{"compound": "Fe2CoSe2S", "space_group": "#59", "method": "r²SCAN", "mass density [g/cm³]": 4.78, "energy relative to the most stable decomposition products [meV per atom]": 24, "cohesive energy E_c [eV/atom]": 4.10}
{"compound": "CsTaWO6 (cesium tantalum tungsten oxide)", "space_group": "#46", "method": "r²SCAN", "mass density [g/cm³]": 7.00, "energy relative to the most stable decomposition products [meV per atom]": -42, "cohesive energy E_c [eV/atom]": 6.47}
{"compound": "ZnB2S4", "space_group": "#82", "method": "r2SCAN+rVV10", "mass density [g/cm³]": 3.29, "energy relative to the most stable decomposition products [meV per atom]": 5, "cohesive energy E_c [eV/atom]": 4.41}
{"compound": "ZnAl2SnP4 (zinc aluminum tin phosphide)", "space_group": "#82", "method": "r²SCAN", "mass density [g/cm³]": 3.49, "energy relative to the most stable decomposition products [meV per atom]": 2, "cohesive energy E_c [eV/atom]": 3.69}
{"compound": "ThAl3C3 (thorium aluminum carbide)", "space_group": "#194", "method": "r²SCAN", "mass density [g/cm³]": 6.30, "energy relative to the most stable decomposition products [meV per atom]": 27, "cohesive energy E_c [eV/atom]": 5.98, "Fermi-level density of states [per eV per atom]": 0.21}
{"compound": "ordered YBr0.25Cl0.75", "space_group": "#156", "method": "r2SCAN+rVV10", "mass density [g/cm³]": 3.99, "energy relative to the most stable decomposition products [meV per atom]": 38, "cohesive energy E_c [eV/atom]": 4.57}
{"compound": "Be4AlAsSe4", "space_group": "I-4", "method": "r²SCAN", "mass density [g/cm³]": 4.10, "energy relative to the most stable decomposition products [meV per atom]": 93, "cohesive energy E_c [eV/atom]": 3.96}
{"compound": "6R-CaSi2", "method": "r2SCAN+rVV10", "mass density [g/cm³]": 2.46, "energy relative to the most stable decomposition products [meV per atom]": -16, "cohesive energy E_c [eV/atom]": 4.39, "Fermi-level density of states [per eV per atom]": 0.15, "lab value": "density = 2.5 g/cm³ (298 K)"}
{"compound": "Y2Ni2O7 (yttrium nickel oxide)", "space_group": "#227", "method": "r²SCAN", "mass density [g/cm³]": 5.73, "cohesive energy E_c [eV/atom]": 5.68}
{"compound": "rock-salt ZnO", "method": "r²SCAN", "mass density [g/cm³]": 6.96, "energy relative to the most stable decomposition products [meV per atom]": 103, "cohesive energy E_c [eV/atom]": 3.69, "lab value": "density = 6.91 g/cm³ (rock salt); ZnO (P63mc): cohesive energy = 174 kcal/mol (four-coordinate structure)"}
{"compound": "baddeleyite-type NbON", "space_group": "#14", "method": "r²SCAN", "mass density [g/cm³]": 6.35, "energy relative to the most stable decomposition products [meV per atom]": -68, "cohesive energy E_c [eV/atom]": 6.68}
{"compound": "Er10Pb4C3", "space_group": "I4/mmm", "method": "r²SCAN", "mass density [g/cm³]": 10.43, "energy relative to the most stable decomposition products [meV per atom]": 0, "Fermi-level density of states [per eV per atom]": 0.35}